Relaxed structures from a DFT study of these cases:
- bis(ethylcyclopentadienyl)ruthenium adsorbed on a full inhibitor layer of (diethylamino)trimethylsilane (bound by SiMe3(NEt2) → SiC7H18N* + ½ H2; 1.9 per nm²) on bare Ru(0001)
- the reaction Ru(EtCp)2 → C14H17Ru* + H* (by C-H scission; Ru(EtCp)2 = bis(ethylcyclopentadienyl)ruthenium) at a full inhibitor layer of (diethylamino)trimethylsilane (bound by SiMe3(NEt2) → SiC7H18N* + ½ H2; 1.9 per nm²) on bare Ru(0001)
- the reaction [C7H18NSi]* + Ru(EtCp)2 → EtCp* + [C7H18NSi]Ru(EtCp)* (Ru(EtCp)2 = bis(ethylcyclopentadienyl)ruthenium) at a full inhibitor layer of (diethylamino)trimethylsilane (bound by SiMe3(NEt2) → SiC7H18N* + ½ H2; 1.9 per nm²) on bare Ru(0001)
- bis(ethylcyclopentadienyl)ruthenium adsorbed on a full inhibitor layer of (diethylamino)trimethylsilane (bound by SiMe3(NEt2) → SiC7H18N* + ½ H2; 1.9 per nm²), less one molecule per cell, on bare Ru(0001)
- the reaction Ru(EtCp)2 → C14H17Ru* + H* (by C-H scission; Ru(EtCp)2 = bis(ethylcyclopentadienyl)ruthenium) at a full inhibitor layer of (diethylamino)trimethylsilane (bound by SiMe3(NEt2) → SiC7H18N* + ½ H2; 1.9 per nm²), less one molecule per cell, on bare Ru(0001)

They can include metastable forms and reference structures, such as a clean host or a free molecule. Learned potentials proposed many of the starting structures, and made any amorphous part.

A slab (C35H72N3Ru101Si3), relaxed in r2SCAN+rVV10 with the first 50 atoms held:
214
Lattice="13.485 0 0 -6.7425 11.6784 0 0 0 30" pbc="T T F"
Ru 0 1.557 6
Ru 2.697 1.557 6
Ru 5.394 1.557 6
Ru 8.091 1.557 6
Ru 10.788 1.557 6
Ru -1.349 3.893 6
Ru 1.348 3.893 6
Ru 4.045 3.893 6
Ru 6.742 3.893 6
Ru 9.439 3.893 6
Ru -2.697 6.229 6
Ru 0 6.229 6
Ru 2.697 6.229 6
Ru 5.394 6.229 6
Ru 8.091 6.229 6
Ru -4.046 8.564 6
Ru -1.349 8.564 6
Ru 1.348 8.564 6
Ru 4.045 8.564 6
Ru 6.742 8.564 6
Ru -5.394 10.9 6
Ru -2.697 10.9 6
Ru 0 10.9 6
Ru 2.697 10.9 6
Ru 5.394 10.9 6
Ru 1.348 0.779 8.126
Ru 4.045 0.779 8.126
Ru 6.742 0.779 8.126
Ru 9.439 0.779 8.126
Ru 12.136 0.779 8.126
Ru 0 3.114 8.126
Ru 2.697 3.114 8.126
Ru 5.394 3.114 8.126
Ru 8.091 3.114 8.126
Ru 10.788 3.114 8.126
Ru -1.349 5.45 8.126
Ru 1.348 5.45 8.126
Ru 4.045 5.45 8.126
Ru 6.742 5.45 8.126
Ru 9.439 5.45 8.126
Ru -2.697 7.786 8.126
Ru 0 7.786 8.126
Ru 2.697 7.786 8.126
Ru 5.394 7.786 8.126
Ru 8.091 7.786 8.126
Ru -4.046 10.121 8.126
Ru -1.349 10.121 8.126
Ru 1.348 10.121 8.126
Ru 4.045 10.121 8.126
Ru 6.742 10.121 8.126
Ru 8.091 1.564 10.244
Ru 4.044 3.896 10.243
Ru 6.748 3.885 10.247
Ru 5.386 6.232 10.231
Ru 8.098 6.245 10.237
Ru -1.345 8.572 10.247
Ru 1.345 8.572 10.216
Ru 4.037 8.572 10.242
Ru 6.741 8.564 10.247
Ru -2.698 10.9 10.247
Ru 0 10.909 10.248
Ru 0.001 1.563 10.262
Ru 2.696 1.57 10.257
Ru 5.406 1.562 10.263
Ru 10.778 1.567 10.253
Ru -1.348 3.897 10.256
Ru 1.351 3.902 10.254
Ru 9.435 3.887 10.255
Ru -2.685 6.222 10.258
Ru 0.006 6.227 10.26
Ru 2.674 6.233 10.258
Ru -4.054 8.566 10.251
Ru -5.382 10.889 10.256
Ru 2.709 10.889 10.253
Ru 5.397 10.876 10.267
Ru 1.342 0.779 12.309
Ru 4.078 0.813 12.297
Ru 6.752 0.789 12.293
Ru 9.4 0.785 12.299
Ru 12.119 0.812 12.282
Ru -0.018 3.119 12.29
Ru 2.717 3.119 12.287
Ru 5.369 3.098 12.297
Ru 10.82 3.123 12.308
Ru -1.352 5.436 12.292
Ru 9.444 5.438 12.318
Ru 4.037 5.478 12.287
Ru 6.772 5.477 12.288
Ru -2.662 7.771 12.288
Ru 0.013 7.809 12.279
Ru 2.708 7.77 12.34
Ru 5.388 7.786 12.311
Ru 8.081 7.814 12.282
Ru -1.289 10.145 12.279
Ru 1.34 10.114 12.28
Ru 8.051 3.18 12.382
Ru 1.304 5.435 12.42
Ru -3.97 10.066 12.376
Ru 4.001 10.226 12.407
Ru 6.852 10.175 12.416
H 5.44 9.372 13.252
C 8 4.624 14.006
H 7.201 5.475 14.125
C 3.696 6.93 14.063
H 1.341 0.491 14.237
H 3.974 5.824 14.203
C -6.109 11.272 14.243
H 3.434 0.713 14.316
H 8.971 5.18 14.257
H -2.343 8.151 14.26
C 3.948 11.295 14.307
H 11.443 0.433 14.406
H 9.732 0.138 14.508
H 4.548 7.462 14.531
H 0.542 2.73 14.609
H -4.063 7.728 14.576
H -1.589 10.321 14.604
H 13.226 0.005 14.727
H 2.801 3.975 14.657
N -3.605 9.769 14.743
H 5.244 3.054 14.8
N 1.278 5.418 14.837
H 0.139 8.297 14.762
H 10.729 2.606 14.889
H -0.619 6.312 14.869
H 7.105 7.992 14.902
C -3.235 8.349 14.921
H -0.638 4.58 14.979
H 5.023 0.909 15.087
H 6.902 1.051 15.123
H 1.513 9.312 15.091
C 4.066 0.404 15.175
Si 2.216 6.92 15.225
H 5.226 9.859 15.239
C -2.47 10.59 15.224
H 3.546 9.43 15.34
C 1.98 4.198 15.356
C -0.119 5.468 15.351
C 1.033 8.376 15.391
Si -5.231 10.157 15.44
C 4.236 10.267 15.436
C 1.12 2.961 15.517
H 5.209 4.656 15.523
C 5.636 3.655 15.632
Si 7.497 3.814 15.646
H 1.783 2.113 15.687
H 10.434 4.117 15.748
H 8.316 0.268 15.757
C 7.368 8.556 15.804
C 10.639 3.052 15.89
C 7.584 1.051 15.984
N 8.259 2.332 16.041
H 3.562 0.792 16.06
H 2.449 4.413 16.323
H -2.792 6.804 16.32
C -2.802 7.895 16.313
H -2.215 10.304 16.251
H 0.425 3.023 16.355
H 11.606 2.962 16.393
H 0.715 8.474 16.436
H 6.448 8.785 16.35
H 7.968 7.919 16.454
H 5.261 3.23 16.567
H -1.799 8.234 16.574
C 9.559 2.347 16.696
H 9.861 1.314 16.842
C 4.174 10.794 16.84
C -0.263 5.562 16.87
H 7.348 5.965 16.856
C 2.968 6.778 16.943
H 12.79 0.323 17.021
C 7.901 5.037 17.015
H 3.769 6.037 17.001
H 1.81 0.383 17.08
H 8.96 5.294 17.081
H -3.493 8.229 17.09
C -4.973 10.973 17.128
H -1.291 5.324 17.152
H -0.04 6.561 17.244
H 3.409 7.75 17.192
H -0.29 11.327 17.193
C 6.852 0.666 17.267
H 0.387 4.858 17.391
H 6.023 1.344 17.477
C 5.125 11.662 17.467
H 2.204 10.046 17.587
H -4.056 10.63 17.617
H 9.507 2.795 17.702
H 2.233 6.549 17.718
C 3.09 10.638 17.764
H -5.813 10.714 17.775
H 5.617 7.19 17.945
H 7.597 4.629 17.984
H 7.539 0.697 18.115
C 11.359 0.392 18.737
H 7.621 8.811 18.717
C 5.607 7.846 18.8
Ru 4.877 9.919 18.796
C 3.349 11.435 18.922
C 6.666 8.707 19.207
H 11.838 1.072 19.425
H 3.598 7.469 19.715
C 4.542 7.991 19.74
H 2.697 11.546 19.776
C 6.259 9.381 20.397
C 4.939 8.939 20.738
H 6.846 10.103 20.943
H 3.077 9.26 21.689
H 4.324 11.47 21.729
C 4.139 9.323 21.943
C 4.463 10.705 22.495
H 4.308 8.573 22.726
H 5.498 10.763 22.838
H 3.822 10.945 23.344

A slab (C35H72N3Ru101Si3), relaxed in r2SCAN+rVV10 with the first 50 atoms held:
214
Lattice="13.485 0 0 -6.7425 11.6784 0 0 0 30" pbc="T T F"
Ru 0 1.557 6
Ru 2.697 1.557 6
Ru 5.394 1.557 6
Ru 8.091 1.557 6
Ru 10.788 1.557 6
Ru -1.349 3.893 6
Ru 1.348 3.893 6
Ru 4.045 3.893 6
Ru 6.742 3.893 6
Ru 9.439 3.893 6
Ru -2.697 6.229 6
Ru 0 6.229 6
Ru 2.697 6.229 6
Ru 5.394 6.229 6
Ru 8.091 6.229 6
Ru -4.046 8.564 6
Ru -1.349 8.564 6
Ru 1.348 8.564 6
Ru 4.045 8.564 6
Ru 6.742 8.564 6
Ru -5.394 10.9 6
Ru -2.697 10.9 6
Ru 0 10.9 6
Ru 2.697 10.9 6
Ru 5.394 10.9 6
Ru 1.348 0.779 8.126
Ru 4.045 0.779 8.126
Ru 6.742 0.779 8.126
Ru 9.439 0.779 8.126
Ru 12.136 0.779 8.126
Ru 0 3.114 8.126
Ru 2.697 3.114 8.126
Ru 5.394 3.114 8.126
Ru 8.091 3.114 8.126
Ru 10.788 3.114 8.126
Ru -1.349 5.45 8.126
Ru 1.348 5.45 8.126
Ru 4.045 5.45 8.126
Ru 6.742 5.45 8.126
Ru 9.439 5.45 8.126
Ru -2.697 7.786 8.126
Ru 0 7.786 8.126
Ru 2.697 7.786 8.126
Ru 5.394 7.786 8.126
Ru 8.091 7.786 8.126
Ru -4.046 10.121 8.126
Ru -1.349 10.121 8.126
Ru 1.348 10.121 8.126
Ru 4.045 10.121 8.126
Ru 6.742 10.121 8.126
Ru 0.003 1.565 10.247
Ru 8.097 1.561 10.245
Ru -1.351 3.9 10.25
Ru 1.349 3.9 10.246
Ru 4.046 3.892 10.245
Ru 6.744 3.882 10.247
Ru 5.387 6.231 10.232
Ru 8.102 6.243 10.238
Ru 1.346 8.571 10.225
Ru 6.741 8.56 10.242
Ru 2.716 10.895 10.247
Ru 2.695 1.565 10.259
Ru 5.409 1.565 10.262
Ru 10.781 1.561 10.257
Ru 9.433 3.89 10.251
Ru -2.686 6.226 10.26
Ru 0.007 6.23 10.264
Ru 2.674 6.234 10.257
Ru -4.054 8.57 10.253
Ru -1.346 8.572 10.252
Ru 4.035 8.574 10.253
Ru -5.381 10.893 10.256
Ru -2.696 10.897 10.255
Ru -0.001 10.902 10.257
Ru 5.402 10.879 10.257
Ru 1.323 0.788 12.307
Ru 4.078 0.803 12.307
Ru 6.755 0.791 12.292
Ru 9.424 0.802 12.299
Ru 12.126 0.815 12.274
Ru -0.045 3.109 12.274
Ru 2.708 3.112 12.291
Ru 5.377 3.1 12.295
Ru 10.818 3.107 12.301
Ru -1.352 5.447 12.293
Ru 9.446 5.439 12.319
Ru 4.038 5.477 12.284
Ru 6.774 5.476 12.287
Ru 2.706 7.731 12.344
Ru -2.667 7.779 12.294
Ru 0.006 7.809 12.291
Ru 5.405 7.797 12.293
Ru 8.076 7.817 12.281
Ru -1.298 10.128 12.283
Ru 1.349 10.14 12.296
Ru 8.054 3.18 12.385
Ru 1.309 5.413 12.391
Ru -3.985 10.08 12.387
Ru 3.972 10.179 12.409
Ru 6.814 10.171 12.405
H 5.417 9.378 13.285
C 8.02 4.622 14.002
H 7.225 5.478 14.118
C 3.568 6.833 14.117
H 1.1 0.628 14.224
H 4.606 0.861 14.249
H 8.999 5.181 14.24
H 3.947 5.748 14.179
C -6.294 11.358 14.195
H -2.453 8.228 14.293
H 1.75 3.158 14.37
C 3.255 10.724 14.4
H 10.051 0.144 14.546
H 2.183 10.49 14.534
H 12.992 0.047 14.641
H -0.736 5.7 14.636
H 4.409 7.383 14.571
H -4.166 7.796 14.605
N -3.73 9.852 14.716
N 1.28 5.152 14.831
H -0.012 7.892 14.795
H -1.692 10.346 14.818
H 2.937 0.826 14.925
H 5.232 3.232 14.926
H -0.46 4 14.941
H 3.115 4.14 14.912
H 6.998 8.016 14.931
C -3.347 8.434 14.942
H 10.701 2.148 14.965
C 3.959 0.498 15.087
C 2.065 3.925 15.113
H 6.619 1.232 15.186
C -0.138 5.004 15.247
H 1.29 8.995 15.192
Si 2.126 6.664 15.306
H 5.113 10.095 15.276
C -2.637 10.686 15.283
Si -5.384 10.235 15.382
C 0.855 8.031 15.455
H 3.814 8.963 15.491
C 4.057 10.025 15.521
H 8.013 0.287 15.631
H 10.484 3.757 15.631
H 5.3 4.858 15.604
C 5.671 3.838 15.729
Si 7.538 3.862 15.676
C 7.235 8.636 15.8
H 4.355 1.041 15.948
C 10.609 2.704 15.905
C 7.37 1.103 15.975
N 8.154 2.32 16.076
C -2.915 8.02 16.346
H 6.304 8.87 16.323
H -2.833 6.933 16.357
H -2.553 10.476 16.353
H 11.55 2.613 16.456
C 1.947 3.278 16.489
H 0.49 8.099 16.485
H 7.846 8.058 16.495
H 2.706 2.498 16.553
H 0.974 2.804 16.637
H -1.942 8.426 16.621
C 9.443 2.191 16.738
H 5.311 3.459 16.69
C -0.489 5.244 16.716
H -1.563 5.091 16.836
H 7.735 6.059 16.797
H 9.595 1.135 16.944
C 3.87 10.533 16.922
H 1.917 0.434 16.993
C 8.131 5.061 16.994
H 9.219 5.142 17.038
H -0.271 6.264 17.026
C 2.864 6.497 17.023
H 3.628 5.718 17.086
H -3.64 8.306 17.112
C -5.12 11.064 17.054
H 12.364 0.221 17.153
H -0.526 11.4 17.193
C 6.71 0.694 17.29
H 2.127 3.979 17.303
H 3.343 7.447 17.282
H 0.014 4.565 17.4
H 5.97 1.43 17.613
H 1.963 9.593 17.625
H -4.362 10.543 17.647
H -6.052 11.006 17.618
C 4.73 11.47 17.585
H 9.447 2.695 17.717
H 2.105 6.301 17.786
C 2.786 10.265 17.82
H 5.739 7.162 17.9
H 7.781 4.75 17.983
H 7.461 0.606 18.077
C 5.627 7.761 18.791
H 7.476 9.021 18.788
C 10.906 0.131 18.854
Ru 4.628 9.705 18.867
C 2.955 11.058 19
C 6.549 8.746 19.266
H 11.305 0.838 19.566
H 3.677 7.057 19.638
C 4.539 7.7 19.715
H 2.289 11.083 19.85
H 0.277 0.183 19.91
H -5.07 10.815 20.148
C 6.04 9.3 20.485
C -5.897 11.309 20.661
C 4.794 8.646 20.753
H 1.273 0.344 21.367
C 6.698 10.304 21.38
H 4.153 8.851 21.598
H 5.92 10.83 21.941
H 7.294 9.763 22.125

A slab (C28H54N2Ru101Si2), relaxed in r2SCAN+rVV10 with the first 50 atoms held:
187
Lattice="13.485 0 0 -6.7425 11.6784 0 0 0 27.5" pbc="T T F"
Ru 0 1.557 6
Ru 2.697 1.557 6
Ru 5.394 1.557 6
Ru 8.091 1.557 6
Ru 10.788 1.557 6
Ru -1.349 3.893 6
Ru 1.348 3.893 6
Ru 4.045 3.893 6
Ru 6.742 3.893 6
Ru 9.439 3.893 6
Ru -2.697 6.229 6
Ru 0 6.229 6
Ru 2.697 6.229 6
Ru 5.394 6.229 6
Ru 8.091 6.229 6
Ru -4.046 8.564 6
Ru -1.349 8.564 6
Ru 1.348 8.564 6
Ru 4.045 8.564 6
Ru 6.742 8.564 6
Ru -5.394 10.9 6
Ru -2.697 10.9 6
Ru 0 10.9 6
Ru 2.697 10.9 6
Ru 5.394 10.9 6
Ru 1.348 0.779 8.126
Ru 4.045 0.779 8.126
Ru 6.742 0.779 8.126
Ru 9.439 0.779 8.126
Ru 12.136 0.779 8.126
Ru 0 3.114 8.126
Ru 2.697 3.114 8.126
Ru 5.394 3.114 8.126
Ru 8.091 3.114 8.126
Ru 10.788 3.114 8.126
Ru -1.349 5.45 8.126
Ru 1.348 5.45 8.126
Ru 4.045 5.45 8.126
Ru 6.742 5.45 8.126
Ru 9.439 5.45 8.126
Ru -2.697 7.786 8.126
Ru 0 7.786 8.126
Ru 2.697 7.786 8.126
Ru 5.394 7.786 8.126
Ru 8.091 7.786 8.126
Ru -4.046 10.121 8.126
Ru -1.349 10.121 8.126
Ru 1.348 10.121 8.126
Ru 4.045 10.121 8.126
Ru 6.742 10.121 8.126
Ru 2.702 1.569 10.248
Ru 6.735 3.893 10.226
Ru 9.436 3.898 10.248
Ru 5.39 6.232 10.231
Ru 8.1 6.224 10.239
Ru 1.347 8.559 10.246
Ru 6.746 8.557 10.227
Ru -5.382 10.89 10.248
Ru -0.004 10.908 10.247
Ru 2.702 10.899 10.234
Ru 5.401 10.887 10.249
Ru -0.001 1.569 10.25
Ru 5.402 1.554 10.271
Ru 8.084 1.564 10.266
Ru 10.785 1.559 10.262
Ru -1.349 3.891 10.255
Ru 1.339 3.901 10.266
Ru 4.037 3.9 10.252
Ru -2.693 6.223 10.264
Ru 0.007 6.23 10.264
Ru 2.677 6.236 10.274
Ru -4.048 8.577 10.263
Ru -1.353 8.572 10.251
Ru 4.035 8.561 10.252
Ru -2.711 10.89 10.269
Ru 1.328 0.795 12.294
Ru 4.054 0.769 12.306
Ru 6.741 0.76 12.34
Ru 9.438 0.793 12.298
Ru 12.136 0.773 12.298
Ru -0.029 3.116 12.288
Ru 2.663 3.105 12.291
Ru 5.366 3.088 12.348
Ru 10.786 3.121 12.32
Ru 6.81 5.433 12.312
Ru -1.373 5.451 12.303
Ru 4.055 5.46 12.289
Ru 9.466 5.451 12.29
Ru -2.682 7.774 12.292
Ru -0.023 7.818 12.297
Ru 5.416 7.831 12.275
Ru 8.075 7.783 12.274
Ru -1.321 10.13 12.284
Ru 1.345 10.125 12.279
Ru 4.05 10.101 12.274
Ru 6.757 10.161 12.341
Ru 8.115 3.108 12.363
Ru 1.329 5.445 12.386
Ru 2.718 7.784 12.362
Ru -4.026 10.075 12.414
C -6.518 11.504 14.048
C 5.423 4.631 14.106
H 0.972 0.706 14.16
H 4.505 0.584 14.332
H 4.575 5.342 14.256
C 6.789 5.07 14.406
H 12.775 0.276 14.456
Ru 8.209 1.741 14.545
C 5.288 3.243 14.511
H 2.12 3.54 14.455
H -0.882 5.655 14.527
C 3.006 7.755 14.491
H 3.795 11.408 14.523
H -2.954 8.124 14.556
H -0.095 8.568 14.569
H 1.302 10.374 14.625
H 8.796 7.83 14.659
H 4.329 2.871 14.847
H -0.431 3.972 14.756
H 6.95 6.058 14.833
H 3.972 7.313 14.774
H 3.062 8.798 14.844
N -4.119 9.856 14.819
N 1.146 5.352 14.9
H 6.526 8.163 14.908
H 2.872 0.896 15.026
C 9.71 0.123 15.104
C -3.874 8.415 15.104
C 3.827 0.403 15.197
C 7.452 3.962 15.151
C -0.264 4.984 15.154
H -2.081 10.116 15.183
C 1.663 11.233 15.181
C 6.499 2.894 15.288
C 2.102 4.291 15.278
H 3.095 4.739 15.304
Si -5.803 10.351 15.329
Si 1.646 6.991 15.481
C 0.132 8.094 15.539
C -3.018 10.603 15.491
H 11.852 1.606 15.741
H 9.077 5.199 15.678
C 6.55 8.911 15.703
H 5.535 9.322 15.766
H -0.781 7.6 15.866
H 4.324 0.912 16.029
C 9.799 1.199 16.045
C 7.672 0.264 16.159
H 6.328 2.412 16.246
H 10.938 3.002 16.229
C 8.436 4.464 16.182
H 0.343 8.909 16.241
H 6.647 0.071 16.438
C 11.051 1.932 16.411
H 0.985 2.879 16.5
H 9.104 3.688 16.538
H -1.905 5.106 16.524
C 1.868 3.519 16.57
C -0.813 5.07 16.584
H -3.626 6.929 16.617
C -3.693 8.017 16.567
H -3.109 10.472 16.575
C 8.531 1.268 16.7
H 2.73 2.868 16.735
H 6.774 8.432 16.66
H 1.664 0.504 16.928
H -2.776 8.419 16.998
C -5.665 11.264 16.972
H 7.084 5.927 17.084
H -0.486 5.969 17.104
H -0.543 4.214 17.197
H -4.534 8.325 17.19
H 3.163 6.196 17.318
C 2.283 6.842 17.253
H 6.808 11.538 17.286
H 1.765 4.168 17.439
C 7.733 5.103 17.386
H 8.265 1.959 17.486
H 2.6 7.841 17.571
H -5.245 10.631 17.759
C 11.437 1.694 17.872
H 7.109 4.366 17.899
H 1.547 6.484 17.977
H 11.481 0.626 18.096
H -1.073 2.129 18.101
H 8.459 5.489 18.105
H 10.703 2.14 18.547

A slab (C28H54N2Ru101Si2), relaxed in r2SCAN+rVV10 with the first 50 atoms held:
187
Lattice="13.485 0 0 -6.7425 11.6784 0 0 0 27.5" pbc="T T F"
Ru 0 1.557 6
Ru 2.697 1.557 6
Ru 5.394 1.557 6
Ru 8.091 1.557 6
Ru 10.788 1.557 6
Ru -1.349 3.893 6
Ru 1.348 3.893 6
Ru 4.045 3.893 6
Ru 6.742 3.893 6
Ru 9.439 3.893 6
Ru -2.697 6.229 6
Ru 0 6.229 6
Ru 2.697 6.229 6
Ru 5.394 6.229 6
Ru 8.091 6.229 6
Ru -4.046 8.564 6
Ru -1.349 8.564 6
Ru 1.348 8.564 6
Ru 4.045 8.564 6
Ru 6.742 8.564 6
Ru -5.394 10.9 6
Ru -2.697 10.9 6
Ru 0 10.9 6
Ru 2.697 10.9 6
Ru 5.394 10.9 6
Ru 1.348 0.779 8.126
Ru 4.045 0.779 8.126
Ru 6.742 0.779 8.126
Ru 9.439 0.779 8.126
Ru 12.136 0.779 8.126
Ru 0 3.114 8.126
Ru 2.697 3.114 8.126
Ru 5.394 3.114 8.126
Ru 8.091 3.114 8.126
Ru 10.788 3.114 8.126
Ru -1.349 5.45 8.126
Ru 1.348 5.45 8.126
Ru 4.045 5.45 8.126
Ru 6.742 5.45 8.126
Ru 9.439 5.45 8.126
Ru -2.697 7.786 8.126
Ru 0 7.786 8.126
Ru 2.697 7.786 8.126
Ru 5.394 7.786 8.126
Ru 8.091 7.786 8.126
Ru -4.046 10.121 8.126
Ru -1.349 10.121 8.126
Ru 1.348 10.121 8.126
Ru 4.045 10.121 8.126
Ru 6.742 10.121 8.126
Ru 2.695 1.563 10.246
Ru 5.389 1.567 10.24
Ru 8.108 1.558 10.236
Ru 1.341 3.893 10.247
Ru 6.744 3.889 10.248
Ru 9.44 3.891 10.237
Ru -0.007 6.223 10.239
Ru 2.677 6.225 10.235
Ru 8.086 6.222 10.237
Ru 1.344 8.557 10.236
Ru 4.045 8.567 10.249
Ru 6.735 8.556 10.219
Ru 0.001 1.563 10.251
Ru 10.783 1.562 10.253
Ru -1.347 3.891 10.258
Ru 4.042 3.901 10.256
Ru -2.7 6.227 10.259
Ru 5.385 6.229 10.253
Ru -4.052 8.576 10.257
Ru -1.355 8.571 10.254
Ru -5.386 10.89 10.252
Ru -2.709 10.892 10.277
Ru 0.001 10.9 10.252
Ru 2.698 10.908 10.252
Ru 5.393 10.895 10.256
Ru 6.773 0.736 12.3
Ru 1.331 0.794 12.298
Ru 4.052 0.796 12.299
Ru 12.116 0.773 12.309
Ru 2.69 3.1 12.29
Ru 5.392 3.103 12.325
Ru 10.806 3.122 12.297
Ru 0.001 3.154 12.305
Ru -1.349 5.445 12.299
Ru 4 5.489 12.304
Ru 9.455 5.453 12.272
Ru -2.679 7.771 12.29
Ru -0.04 7.803 12.278
Ru 2.688 7.793 12.315
Ru 5.41 7.831 12.286
Ru 8.056 7.783 12.26
Ru -1.315 10.126 12.315
Ru 4.035 10.105 12.293
Ru 1.348 10.157 12.312
Ru 6.738 10.163 12.339
Ru 9.453 0.729 12.355
Ru 8.113 3.106 12.416
Ru 1.333 5.46 12.373
Ru 6.748 5.465 12.399
Ru -4.043 10.074 12.392
C 2.384 6.267 14.045
C -6.528 11.467 14.064
H 1.026 0.6 14.186
H 2.548 7.401 14.206
H 3.412 0.701 14.326
H 3.386 5.814 14.299
C 7.275 2.784 14.44
C 5.894 3.307 14.409
H 12.793 0.289 14.476
C 8.223 3.873 14.495
C 6.037 4.768 14.467
C 7.422 5.115 14.49
H 8.784 7.767 14.526
H -2.962 8.091 14.485
Ru 0.969 11.672 14.494
H 0.049 3.481 14.81
H 6.513 8.009 14.8
N -4.178 9.781 14.797
H 5.271 5.421 14.863
H -2.143 10.171 14.926
H 7.501 1.875 15.045
H 5.125 2.815 14.993
H 10.058 2.909 15.038
H 10.154 4.657 14.991
H 7.79 6.017 14.963
C -3.906 8.338 15.019
H 3.009 9.646 14.986
H -0.596 7.205 15.083
H 0.404 8.934 15.113
H -0.968 5.507 15.19
C 9.504 3.822 15.287
Si -5.871 10.238 15.314
C 3.626 0.344 15.352
C -3.058 10.522 15.426
H 1.076 2.267 15.525
H 3.175 2.986 15.452
C 2.224 10.2 15.482
C 6.505 8.753 15.6
H 5.483 9.149 15.642
C 0.836 9.818 15.55
H 4.587 0.762 15.657
C 0.576 3.216 15.75
Si 1.442 5.871 15.658
C -0.376 6.301 15.657
H 11.175 0.148 15.814
H 2.844 0.765 15.982
N 1.591 4.204 16.065
H 3.653 4.481 16.225
C 2.398 11.408 16.22
C 2.924 3.667 16.279
H -3.685 6.763 16.442
C 0.158 10.784 16.357
H -1.193 2.269 16.538
C -3.75 7.853 16.457
H -2.984 10.24 16.485
C 10.429 0.379 16.579
H 10.306 1.463 16.584
H 6.71 8.269 16.56
H -0.88 10.771 16.642
C 7.857 0.08 16.739
H -0.728 6.447 16.685
C -0.456 3.012 16.849
C 9.22 3.893 16.791
H 2.148 7.923 16.888
H -2.835 8.218 16.923
H 0.934 0.446 16.994
H 8.657 4.795 17.041
H 3.407 6.698 16.973
C 2.324 6.851 16.999
C -5.783 11.034 17.027
H 8.62 3.039 17.113
H -0.981 3.945 17.06
H -4.597 8.133 17.087
H 7.643 0.97 17.317
H 10.145 3.898 17.372
C 3.091 2.962 17.62
H -4.895 10.736 17.591
H 6.832 10.709 17.603
H 2.386 2.135 17.727
H 4.101 2.556 17.722
H 0.014 2.677 17.777
H 1.965 6.551 17.988
H 4.335 10.518 17.975
C 4.16 11.597 17.961
H 11.828 0.424 18.244
H 2.911 3.663 18.438
H 10.149 0.141 18.718
